| Compound | Symmetry | System | Functional | Remark | Result |
|---|---|---|---|---|---|
| RuO₄ on the (101) face of fluorinated anatase TiO₂ with 5.2 terminal F and 5.2 bridging F per nm² | - | coverage 0.86 × 10¹⁴ cm⁻², molecular state | r²SCAN+rVV10 | not checked against measurements | adsorption energy (negative if bound) -0.35 eV |
| hydroxylated (101) face of α-cristobalite SiO₂ with 4.9 OH nm⁻² present as single silanols | - | band of the O-H stretch of weakly hydrogen-bonded OH bonded to Si (the higher in wavenumber of 2 such; 3 modes per cell) at the reacting site before the step O-H* + HfCp2Cl2 → O-Hf(C5H5)2Cl* + HCl, lateral cell size 1.6 nm² | rev-vdW-DF2 | such values missed their lab check in r2SCAN+rVV10 | harmonic wavenumber (intensity-weighted mean) 3622 cm-1 |
| adsorbed cyclo[C(CH₃)(SiI)CHCHCHCH] on ScSi(010) with Sc/Si termination (lattice axes ordered c < a < b) | - | - | RPBE//rev-vdW-DF2 | the same calculation in rev-vdW-DF2 missed its lab check; some starts fell apart, so it may be short-lived | formation energy (against CH4(g), SiH4(g), HI(g) and H2(g)) 7.60 eV |
| corundum (alumina) | - | Zn_{Al}–V_{O} center, charge 0, spin 1/2, about C1 symmetry, nucleus: O with 4 Al at 1.85 to 2.01 Å, 4.01 Å from the atom with the most spin | HSE06 | - | principal ¹⁷O hyperfine value (smallest in size) -22.4 MHz; principal ¹⁷O hyperfine value (middle in size) -22.5 MHz; principal ¹⁷O hyperfine value (largest in size) -36.1 MHz; core-polarization part of the isotropic ¹⁷O hyperfine coupling 3.12 MHz |
| NiCl2(10-14) with one added NiCl2 unit | - | added Ni atom (originally bonded to 4 Cl) carrying 2 NMe2 (the surface has 2 Cl fewer), 1.44 nm² cell | r²SCAN+rVV10 | - | Bader charge of the Ni atom 1.06 e; total Bader charge of the ligands -0.84 e; outward displacement of the Ni atom 0.34 Å; length of the Ni atom's shortest bond to the surface 2.35 Å; number of the Ni atom's remaining bonds to the surface 2 |
| H interstitial near the Si(001) interface with HfO₂ | - | 0.1 Å into the amorphous HfO2 from interface 2, the lower (001) face of Si against HfO2, bonded to 1 O at charge +1, bonded to 1 H at charge -1 | TASK | one site in one model; shallow levels aren't counted; the defect moves or rebonds away from this site; its depth differs with its charge | stable charge with the Fermi level at the VBM of Si 1 e; stable charge with the Fermi level at the CBM of Si -1 e |
| Al(N(CH3)2)2(CH3) adsorbed on Al-terminated D023-ZrAl3(110) | - | - | rev-vdW-DF2 | this method missed its lab check on binding energies | harmonic free energy of adsorption at 10 Pa (200 °C) -1.18 eV; harmonic free energy of adsorption at 10 Pa (300 °C) -0.85 eV; harmonic free energy of adsorption at 10 Pa (400 °C) -0.52 eV |
| an O vacancy with 2 N in place of 2 O beside it near the interface of Al2O3 on Si(001) | - | 0.2 Å into the amorphous Al2O3 from interface 1, the upper (001) face of Si against Al2O3 | HSE06 | one site in one model; includes a wider rearrangement of the stack; its rebonding leaves an atom further out short of a bond; this method missed its lab check | transition level above valence band of Si (+1/-2) 0.31 eV |
| subsurface interstitial Si under the Al-terminated Al3Ti(110) surface | - | 1.4 Si atoms/nm², most stable site up to 2.15 Å deep | rev-vdW-DF2 | this method missed its lab check on pure metals; metastable, as a structure with a displaced host atom lies over 1 eV lower | absorption energy (Si taken from solid Si, negative if exothermic) 1.43 eV |
| the reaction (CH3)2NNH2* → N(CH3)2* + NH2* on Ru(0001) precovered with 1.3 dmpd per nm² | - | 1.59 nm² cell, dmpd: 2,4-dimethylpentadienyl | harmonic transition-state theory on r²SCAN+rVV10//rev-vdW-DF2 | the same calculation in rev-vdW-DF2 missed its lab check on clean surfaces' barriers; may be too fast, as any rise to the separated fragments isn't counted | log10 of the forward rate constant in s⁻¹ (200 °C) 9.0; log10 of the forward rate constant in s⁻¹ (300 °C) 9.7; log10 of the forward rate constant in s⁻¹ (400 °C) 10.3 |
| TaCl₅* → TaCl₄* + Cl* on the Al-terminated Al₃Ta(110) surface with 3.6 CH₃CH(CH₂)CH₃/nm² preadsorbed | - | simulation cell of 1.4 nm² in the surface plane | optB88-vdW//rev-vdW-DF2 | the same calculation in rev-vdW-DF2 missed its lab check on clean surfaces' barriers; the layer rearranges into a higher form than its reference, and a lower one may exist | activation barrier from the adsorbed reactant 0.30 eV; energy of the transition state relative to the gas-phase reactant -0.23 eV; energy of the transition state less that on the clean surface, both relative to the gas 1.80 eV |
| a shorted capacitor of polar (Pca21) Hf0.5Zr0.5O2 (001) between Mo(110) electrodes | - | 8 cation planes thick, ordered alloy, bcc Mo strained to fit the film, abrupt single-domain model, polarization counted from cubic fluorite, with Zn in place of all the outermost cations and 1 O removed for each outermost cation at its top interface, polarized away from the top interface | LDA on r²SCAN+rVV10 geometries | not checked against measurements | out-of-plane electric field in the film (negative if it opposes the polarization) -5.6 MV/cm |
| an intermediate of the gas-phase ligand exchange TaBr5 + BCl3 → TaBr4Cl + BBrCl2 | - | singlet, with both the old and the new bonds | PBE0-D3(BJ)//ωB97X-D3(BJ) | not checked against measurements | enthalpy at 298 K relative to the separated reactants -2.6 kJ/mol |
| molybdenum substituting for cobalt at the coincidence interface between Si-terminated CoSi₂(111) and N-terminated WC-type TaN(0001) | - | Co-site substitutional solute 0.7 Å off the interface plane, 1 solute per 0.86 nm², 7:12 surface-cell ratio, 10.9° in-plane rotation, TaN under -2.2% and -2.2% strain | r2SCAN | not checked against measurements; an idealized interface, with no sites tried inside the TaN; a lower structure may exist; the clean interface may be only metastable | segregation energy from its most stable form, off the lattice sites beside an empty Co site, in bulk CoSi2 (negative if bound) -2.20 eV |
| adsorbate-free (100) surface of Si₀.₅Ge₀.₅ with p(2×2)-ordered tilted dimers | - | Cl atom (bonded to Si, and to Si of the surface) of intact adsorbed Si2Cl6, at a coverage of 0.82/nm² | r²SCAN+rVV10 | one random arrangement of the alloy; at best metastable, as a reacted form is lower | bond length Cl-Si 2.34 Å; bond length Cl-Si (to the surface) 2.26 Å; height above the adsorbate-free surface's top heavy atom 1.4 Å |
| InGaZnO4 | - | recoiling O atom, layered, Ga/Zn-ordered structure, axes b < a < c, bonded to 2 Ga and 2 Zn, 182-atom cell at 0 K, kicked about 3° off [-100], 58° from pointing at a bonded neighbour, on a line that passes 0.5 Å from the Ga atom 3.9 Å ahead, one trajectory after a recoil of 24.8 eV | r²SCAN molecular dynamics | may be off, as a trajectory didn't conserve energy well | kinetic energy of the struck atom (at 2.6 fs) 23.40 eV; kinetic energy of the struck atom (at 3.91 fs) 22.42 eV; kinetic energy of the struck atom (at 5.92 fs) 21.11 eV; kinetic energy of the struck atom (at 8.7 fs) 19.86 eV; kinetic energy of the struck atom (at 12.31 fs) 17.42 eV; kinetic energy of the struck atom (at 18.63 fs) 5.15 eV |
| antipolar orthorhombic Pbca HfO₂ with a lanthanum cation fraction of 6.25% and a compensating oxygen-vacancy concentration of 1.56% of O sites | - | epitaxially strained to the (001) plane of the polar phase at -2% biaxial strain, in its own lowest-energy orientation, single Hf₃₀La₂O₆₃ SQS | r²SCAN+rVV10 | - | effective coordination number of La 6.5; mean bond length of La 2.384 Å; effective coordination number of Hf 6.7; mean bond length of Hf 2.132 Å; effective coordination number of O 3.4; mean bond length of O 2.136 Å |
| amorphous In₂O₃ | - | In atom (bonded to 6 O; 2.86 Å from the defect) at interstitial H (charge -1; as a hydroxyl; nearest metals In at 2.5 Å, In at 2.6 Å, In at 2.7 Å, In at 2.9 Å and In at 3.0 Å) | HSE06 on r²SCAN geometries | such values missed their lab check, which had only other elements; a learned potential made the glass; it may ionize in a larger cell; metals trap two of the electrons, and in HSE06 such forms are almost never as stable as charge +1 | quadrupole coupling C_Q of ¹¹⁵In -367 MHz |
| gaseous CoOBr | - | name: bromooxocobalt | binary-encounter-Bethe (BEB) theory on Hartree-Fock orbitals with an ωB97M-V threshold | not checked against measurements; its ionization threshold is unsure | total electron-impact ionization cross section at 12 eV 0.367 Å² |
| GaSb (gallium antimonide) | - | Si_{Sb}–Te_{Sb} center, charge 0, Cs symmetry, atom: the defect's Si, with 4 Ga as neighbours | r2SCAN | - | single-atom (Einstein) wavenumber (stiffest axis, with all other atoms held) 328 cm-1; single-atom (Einstein) wavenumber (middle axis, with all other atoms held) 326 cm-1; single-atom (Einstein) wavenumber (softest axis, with all other atoms held) 312 cm-1 |
| aqueous cleavage of the Si-O bond of Si(OH)2-O in the ring Si(OH)2O(SiH2O)3 (a cluster model of SiO2) by OH⁻ with N(CH3)4⁺ | - | 3 extra explicit H2O, [preassociated etchant] = 1 M, associative mechanism | ωB97M-V/SMD//B3LYP-D4 | this method missed its lab check | Gibbs energy barrier at 25 °C (largest rise from the reactants or any minimum reached first) 52.8 kJ/mol; log10 of the Eyring rate per bond in s⁻¹ (25 °C, 1 mol/L of preassociated etchant) 3.5 |
| amorphous InGaO_x (In/Ga = 1/1) | - | O atom (bonded to 4 In; 2.47 Å from the defect) at an O vacancy (charge +2; the missing O was bonded to 3 In and 1 Ga; nearest metals In at 2.1 Å, Ga at 2.2 Å, In at 2.3 Å, In at 2.6 Å and Ga at 3.4 Å) | r2SCAN | such values missed their lab check; a learned potential made the glass | quadrupole coupling C_Q of ¹⁷O 3.33 MHz; field-gradient asymmetry η 0.29 |
| bare Ta(110) | - | ordered monolayer of the carboxylic acid C7HF5O2 (R-COOH → RCOO* + ½ H2, R = pentafluorophenyl), 3.26 molecules per nm², 2 per cell | rev-vdW-DF2 | this kind of calculation missed its lab check; a carboxylate has bent over, and binds through its carbon too | monolayer thickness (from the uncoated surface's top atom to the molecules', not counting H) 6.9 Å |
| CHCHCHC* → CCHCHC* + H* on Ir(100) | - | - | optB88-vdW//rev-vdW-DF2 | the same calculation in rev-vdW-DF2 missed its lab check | activation barrier from the adsorbed reactant 0.61 eV |
| clean Ge(100)-p(2×2) surface with asymmetric dimers | - | adsorbed product of the step Si2Cl6 → SiCl3* + SiCl3* (SiCl3 = trichlorosilyl), at a coverage of 0.78/nm² | r²SCAN on r²SCAN+rVV10 geometries | the product may have lower forms | shift of the vacuum level by the adsorbate (relative to the adsorbate-free surface) 0.33 eV |
| the gas-phase reaction Hf(MeCp)2(CH3)2 + cyclo[OSiH2OSiH2OSiH2] → Hf(OSiH2OSiH2OSiH2(cyclo[C(CH3)CHCHCHCH]))(MeCp)(CH3)2 | - | second reactant: a molecular model of a siloxane ring of three Si; surface modeled: silica | transition-state theory with Eckart tunneling on ωB97M-V//ωB97X-D3(BJ) | not checked against measurements; another of the model's groups binds in the highest saddle, which may lie too low | log10 of the rate constant in cm³ molecule⁻¹ s⁻¹ (100 °C, high-pressure limit) -42.3; log10 of the rate constant in cm³ molecule⁻¹ s⁻¹ (200 °C, high-pressure limit) -36.7; log10 of the rate constant in cm³ molecule⁻¹ s⁻¹ (300 °C, high-pressure limit) -33.1; log10 of the rate constant in cm³ molecule⁻¹ s⁻¹ (400 °C, high-pressure limit) -30.5 |
| β-Si₃N₄(0001) with 6.0 NH₂ and 6.0 NH groups per nm², Cl-substituted at 6.0 NH₂ sites per nm² | - | one impact of a neutral 25 eV Ar atom, 0° incidence, line of flight 0.08 Å from H located 0.7 Å above the top and 0.49 Å from N located 0.1 Å under the top, surface temperature 0 K | r2SCAN | not checked against measurements; one trajectory, not a mean | lasting energy change (of the relaxed slab and whatever left it, at rest, over the untouched slab and the free projectile) 2.04 eV |
| substitutional Ir on one Al site 5.8 Å below the Al-terminated RuAl(100) surface | - | - | BEEF-vdW on rescaled rev-vdW-DF2 geometries | the same calculation in rev-vdW-DF2 missed its lab check on pure metals | substitution energy (Ir taken from solid Ir, Al returned to solid Al) 2.20 eV |
| m-zirconia | - | point defect Co_{Zr}, charge +2, spin 5/2, about C1 symmetry, nucleus: Zr with 7 O at 2.02 to 2.28 Å, 3.93 Å from the atom with the most spin | r²SCAN on HSE06 geometries | a lower, rearranged state exists; the ground state is unsure | net spin on the atom (in its Voronoi cell) -0.023 electrons |
| clean W(110) surface | - | intact adsorbed AlMe2Cl, at a coverage of 0.88/nm² | r²SCAN on r²SCAN+rVV10 geometries | at best metastable, as a reacted form is lower | work function with the adsorbate 4.59 eV |
| AuAl₂ (purple plague) | Fm-3m | - | r2SCAN | not checked against measurements | bulk ballistic conductance per area at 300 K (along [110]) 0.712 ×10¹⁵ S/m² |
| bare Al(111) | - | reaction Cl* + H* → HCl (ligand's removal by adsorbed hydrogen; following HCl → Cl* + H*), 1.10 nm² cell | transition-state theory on rev-vdW-DF2//r²SCAN+rVV10 | not checked against measurements | log10 of the rate constant of crossing the barrier in s⁻¹ (100 °C) -2.0; log10 of the rate constant of crossing the barrier in s⁻¹ (200 °C) 1.2; log10 of the rate constant of crossing the barrier in s⁻¹ (300 °C) 3.4; log10 of the rate constant of crossing the barrier in s⁻¹ (400 °C) 4.8 |